Computed values

harmonic transition-state theory on rev-vdW-DF2 run on the reaction cyclo[C(C(CH)(CH2))CCHC(CH3)CHCH]* + O* → cyclo[C(C(CH)(CH2))CCHC(CH2)CHCH]* + OH* on Ru(10-15) (remark: this method missed its lab check on barriers) finished: log10 of the forward rate constant in s⁻¹ at 200 °C, per site at unit coverages = -3.2, log10 of the forward rate constant in s⁻¹ at 300 °C, per site at unit coverages = -0.3, log10 of the forward rate constant in s⁻¹ at 400 °C, per site at unit coverages = 1.7, log10(k_rev/s⁻¹) at 300 °C, per site at unit coverages = -0.8
HSE06-D3(BJ)//r2SCAN+rVV10 with a ωB97M-V cluster correction run on amorphous SiO2 with a surface OH density of 4.1 nm⁻², etch step (*O)SiF3 + SF4(g) → *OSF3 + SiF4(g) (SF4 breaking the last Si-O back bond; once the site has reacted with 2 HF), scission of the 1.60 Å bond at the Si with starting bonds Si-F 1.56, 1.57, 1.57 Å and Si-O 1.60 Å, in-plane cell area 1.45 nm² (remark: r2SCAN+rVV10 missed its lab check on barriers; a better way to the gas may need less; one patch of a glass that a learned potential made; one site of one small amorphous model; the surface is metastable, as it has a lower form) finished: effective barrier (largest energy rise from an earlier to a later state along the pathway, including desorption) = 0.82 eV
CCSD(T)//ωB97X-D3(BJ) run on gas-phase CoH2Cl fragmenting into CoH2 and atomic chlorine (remark: not checked against measurements; some of this molecule's thresholds have a large triples correction; a ground state's spin is unsure; a species has a lower, rearranged form) finished: bond dissociation energy D_0 = 2.61 eV
DD-RSH-CAM run on β-Si3N4, boron substituting for silicon (B_{Si}) (remark: the carriers may be the host's own; a charge may not be stable; this method missed its lab check) finished: maximum stable charge state, q_max = 1 e
PBE0-D3(BJ)//ωB97X-D3(BJ) run on gas-phase dissociative electron attachment e⁻ + SnCl(OEt) → SnCl⁻ + OEt (remark: not checked against measurements; a structure keeps a stray imaginary mode) finished: thermochemical onset at 0 K = 1.88 eV
optB88-vdW//rev-vdW-DF2 run on dissociation of adsorbed CH2CCHCCH2 into adsorbed CH2CCHCCH and H on Mo(111) (remark: the same calculation in rev-vdW-DF2 missed its lab check) finished: transition-state energy relative to the adsorbed reactant = 0.46 eV
transition-state theory on HSE06-D3(BJ)//r2SCAN+rVV10 run on amorphous HfO2 with 6.7 OH/nm², reaction O-[C6H11]* + HfCp(NMe2)3 → O-Hf(C5H5)(NMe2)2* + [C6H11]NMe2 (HfCp(NMe2)3 = (cyclopentadienyl)tris(dimethylamido)hafnium) at a full inhibitor layer of 3-hexyne (bound by hexyne + H* → C6H11*; 2.5 per nm²), 10 Pa gas pressure, 1.19 nm² cell (remark: not checked against measurements; a higher saddle may lie on the way; an unconfirmed saddle; one patch of a glass that a learned potential made; the separated products may be too high; with estimated vibrations) finished: log10 of the site-normalized net reaction rate in s⁻¹ at 150 °C, with competing channels neglected = -29.0, log10 of the site-normalized net reaction rate in s⁻¹ at 250 °C, with competing channels neglected = -24.8, log10 of the site-normalized net reaction rate in s⁻¹ at 350 °C, with competing channels neglected = -22.0
PBEsol run on Rh(111) under 1.5% of biaxial tension finished: work function Φ = 5.25 eV
r2SCAN with semicore states run on InGaZnO4 in the amorphous state, O atom (bonded to 2 In and 2 Ga at 1.84 to 2.33 Å), defect-free quenched configuration #6 (remark: such values missed their lab check; a learned potential made the glass) finished: NQCC C_Q for ¹⁷O = -3.47 MHz
scalar-relativistic r2SCAN run on free pair of neutral hafnium and tantalum atoms, lowest-lying state found, measured from the free-atom dissociation limit (remark: not checked against measurements) finished: pair potential V(r) at r = 0.4 Å = 9984.4 eV, pair potential V(r) at r = 0.45 Å = 6948.3 eV, pair potential V(r) at r = 0.5 Å = 4896.8 eV, pair potential V(r) at r = 0.6 Å = 2496.6 eV, pair potential V(r) at r = 0.7 Å = 1331.1 eV, pair potential V(r) at r = 0.8 Å = 748.3 eV
RPBE on r2SCAN geometries run on substitutional Rh on the Ti site in amorphous Ru50Ti50, averaged over sites (remark: not checked against measurements; a learned potential made the glass; only 1 site gave a value) finished: substitutional formation energy referenced to bulk Rh and bulk Ti = 0.31 eV
harmonic transition-state theory on optB88-vdW//rev-vdW-DF2 run on dissociation of adsorbed CHNHCHC into adsorbed CCHNHC and H on Ni(111) (remark: the same calculation in rev-vdW-DF2 missed its lab check on barriers) finished: log10 of the forward rate coefficient in s⁻¹ at 200 °C = 8.9, log10 of the forward rate coefficient in s⁻¹ at 300 °C = 9.7, log10 of the forward rate coefficient in s⁻¹ at 400 °C = 10.2, log10(k_rev/s⁻¹) at 300 °C, per site at unit coverages = 6.7
r2SCAN+rVV10 run on previously adsorbate-free (111) face of bixbyite-structure In2O3 carrying 6.8 hydrogen adatoms per square nanometer, surface unit cell of 1.78 nm² (remark: a rebuilt layer, which a real surface needn't reach; electrons probably enter the slab's conduction band, so it's sensitive to the cell and method) finished: number of severed backbonds in the slab cell = 2
DD-PBE0 run on O vacancy in amorphous In–Ga–Zn–O with a cation ratio In:Ga:Zn of 3:2:1, simulation cell of 174 atoms, sample ID 5 (remark: a learned potential made the glass; not checked against measurements) finished: (+2/0) charge transition level below the conduction band minimum, between the most stable site of each charge state = 0.29 eV
optB88-vdW//rev-vdW-DF2 run on HfNBr(ads) on HfN(100) with Hf/N termination (remark: the same calculation in rev-vdW-DF2 missed its lab check) finished: formation energy w.r.t. Hf(s) + HBr(g) + NH3(g) + H2(g) = -2.90 eV
harmonic transition-state theory on r2SCAN+rVV10//rev-vdW-DF2 run on on Cu(111), the step SiH2OC(CH3)(CHC(CH3)(O))(a) → acac(a) + SiH2(a), acac: acetylacetonate (remark: the same calculation in rev-vdW-DF2 missed its lab check on barriers) finished: log10 of the forward rate coefficient in s⁻¹ at 200 °C = 5.5, log10 of the forward rate coefficient in s⁻¹ at 300 °C = 6.7, log10 of the forward rate coefficient in s⁻¹ at 400 °C = 7.5, log10(k_rev/s⁻¹) at 300 °C, per site at unit coverages = 10.2
r2SCAN+rVV10 run on unsupported (110) thin film of fluorite-structured CeO2 (Fm-3m) with 8 cation layers, 42 Å² surface cell, 4 HF added to each of the top and bottom faces (remark: not checked against measurements) finished: layer-resolved ECoN averaged over both slab faces, cation layer 1 from the surface = 7.0, layer-resolved ECoN averaged over both slab faces, cation layer 2 from the surface = 7.9, layer-resolved ECoN averaged over both slab faces, cation layer 3 from the surface = 8.0, layer-resolved ECoN averaged over both slab faces, cation layer 4 from the surface = 8.0
HSE06 on r2SCAN+rVV10 geometries run on vacuum-separated Hf0.5Zr0.5O2 (100) slab containing 6 cation layers and constructed from the monoclinic structure (space group P21/c), Hf/Zr alternating plane by plane, εxx = εyy = +3%, unpassivated (remark: this method missed its lab check; the k-mesh can miss a band edge) finished: ionization energy from the bulk VBM averaged over both surfaces = 8.56 eV
transition-state theory on ωB97M-V//r2SCAN+rVV10 run on GaN(0001) surface with spectator H adatoms away from the reaction site, reaction SiH2(g) + NH2* → NH(SiH3)* (insertion in a surface bond) at a surface Ga atom, θ_H = 0.75 ML, neighbouring Ga site occupied by H, cell area 1.05 nm² (remark: not checked against measurements; a higher saddle may lie on the way; the surface rearranged as it relaxed) finished: log10 of the surface reaction rate constant in s⁻¹, starting from the adsorbed state, at 700 °C = -3.6, log10 of the surface reaction rate constant in s⁻¹, starting from the adsorbed state, at 900 °C = -0.5, log10 of the surface reaction rate constant in s⁻¹, starting from the adsorbed state, at 1100 °C = 1.7
LAK ΔSCF on r2SCAN geometries run on amorphous multicomponent oxide with In, Ga and Zn cations in a mole ratio of 5:1:3, O atom (neighbours Zn at 2.08 Å (which has 4 O), In at 2.14 Å (5 O), In at 2.15 Å (5 O), In at 2.28 Å (6 O); 2.69 Å from the defect) at an O vacancy (charge 0; the missing O was bonded to 2 In and 2 Zn; nearest metals In at 1.4 Å, Zn at 1.8 Å, Zn at 2.6 Å, In at 2.6 Å and Zn at 3.1 Å) (remark: not checked against measurements; a learned potential made the glass) finished: O 1s core-level binding energy shift relative to the O average in the defect-free film = -0.28 eV
r2SCAN+rVV10//rev-vdW-DF2 run on Cp/Ir(111), 1.61 nm² surface supercell (remark: not checked against measurements) finished: average formation energy per adsorbate at a coverage of 4.3 nm⁻², relative to gas-phase CH4 and H2 = 5.53 eV
DLPNO-CCSD(T)/CBS//B3LYP-D4 plus ωB97M-V/SMD solvation run on aqueous reaction H3PO4 + In(OH)2(NHIn(OH)2(H2O))(H2O) → P(O)(OH)2(OIn(OH)2(H2O)) + In(OH)2(NH2)(H2O), purely implicit solvation in pure water, undissociated molecules at 1 M (remark: checked against only a few measurements) finished: reaction Gibbs energy ΔrG at 25 °C = -50.4 kJ/mol
HSE06 run on polar orthorhombic (Pca21) ZrO2 with Y on 12.5% of the cation sites and W on 6.25% of the cation sites, σ = 0, Zr26Y4W2O64 SQS (one configuration), monodomain, direction 1 = longest axis, direction 3 = +P defined from the fluorite structure (remark: not checked against measurements) finished: elastic stiffness constant C44 = 80 GPa, elastic stiffness constant C55 = 63 GPa, elastic stiffness constant C66 = 98 GPa
r2SCAN+rVV10 run on Gd-doped layered hexagonal AlN (33.3% of cation sites, layers held flat), -1% biaxial strain relative to the wurtzite phase's (0001) plane, one Al32Gd16N48 SQS cell finished: cell volume normalised by the number of cation sites = 24.94 Å³, ratio of the c to the a lattice parameter = 1.579, mean in-plane stress (tensile positive) = -18.2 GPa
rev-vdW-DF2 run on CH3CHCHC(a) → CH2CHCHC(a) + H(a) on IrAl(110)-Al/Ir finished: d(C–H) at the transition state for the bond being cleaved = 1.48 Å, imaginary frequency of the transition state (magnitude, rigid slab) = 874 cm^-1, net adsorbate charge at the transition state from Bader analysis = -0.67 e, ΔE_ZPE‡ for the forward reaction = -0.19 eV
r2SCAN+rVV10//rev-vdW-DF2 run on an adlayer of atomic F on Si-terminated CoSi2(111), 1.12 nm² cell (remark: not checked against measurements; the surface itself rearranges; lies above a mixture of thinner and denser layers in rev-vdW-DF2; the thin slab's top layer has slid) finished: ΔEf per adsorbate at 9.0 nm^-2 vs. F2(g), mean = -4.20 eV, ΔEf per adsorbate at 9.9 nm^-2 vs. F2(g), mean = -4.13 eV, ΔEf per adsorbate at 11.7 nm^-2 vs. F2(g), mean = -4.04 eV
CCSD(T)//ωB97X-D3(BJ) run on gas-phase DEA reaction SiHCl3 + e⁻ → SiHCl2 + Cl⁻ (remark: not checked against measurements) finished: thermochemical onset at 0 K = 1.21 eV
PBEsol ΔSCF on r2SCAN+rVV10 geometries run on surface-hydroxylated (0001) α-Al2O3 (areal density of bridging OH = 15.3 nm⁻²), O atom (in AlClHO; bonded to H and Al; accepting an H bond from O) of the adsorbed product of the step O-AlCl2* + H2O → O-AlCl(OH)* + HCl (earlier: AlCl3 monomer binds at O-H and loses Cl as HCl), θ = 0.73 nm⁻² (remark: its lab check passed, but had no case like this; the product may have lower forms) finished: BE(O 1s) relative to E_vac of the surface prior to adsorption (single-line experimental calibration) = 535.32 eV, oxygen 1s core-electron binding energy shift (ΔCEBE) from the same level in the substrate = 0.98 eV
a collision-limit estimate on ωB97M(2)//PBE0-D3(BJ) run on gas-phase reaction Ag(dmae) → Ag + dmae, dmae: 2-dimethylaminoethoxo (remark: not checked against measurements) finished: log10 of the upper limit to the high-pressure-limit rate constant (s⁻¹) at 200 °C = -7.8, log10 of the upper limit to the high-pressure-limit rate constant (s⁻¹) at 300 °C = -3.5, log10 of the upper limit to the high-pressure-limit rate constant (s⁻¹) at 400 °C = -0.5
r2SCAN+rVV10 + spin-orbit coupling run on adjacent top–bottom Se vacancy pair in free-standing monolayer 1T-HfSe2 (remark: a shallow level, mostly set by the cell's size; depends on the cell's size; such values missed their lab check) finished: double donor level (+/2+) above Ev = 0.30 eV, double donor level (+/2+) below Ec = 0.48 eV, position of the +2/+1 defect transition level relative to E_vac = -5.41 eV, donor level (0/+) above Ev = 0.61 eV, donor level (0/+) below Ec = 0.17 eV, position of the +1/0 defect transition level relative to E_vac = -5.11 eV
RPBE//rev-vdW-DF2 run on SiCl2 on the Si-terminated (110) surface of Mo5Si3 (remark: the same calculation in rev-vdW-DF2 missed its lab check) finished: adsorption energy ΔE_ads (exothermic negative) = -1.82 eV, formation energy referenced to gas-phase HCl, SiH4 and H2 = -1.90 eV
r2SCAN+rVV10 run on unsupported (111) nanosheet comprising 5 cationic layers of orthorhombic Pca21-ZrO2, polar axis along c, 3 HCl adsorbed on each surface per 46 Å² cell (remark: the same calculation in HSE06 missed its lab check; it may have no barrier to the lower form; sensitive to the arrangement of H; only metastable; the k-mesh can miss a band edge) finished: ionisation potential from the bulk valence band maximum at the positively polarised face = 7.09 eV, ionization energy (IE) from the bulk VBM at the face with negative polarization charge = 9.10 eV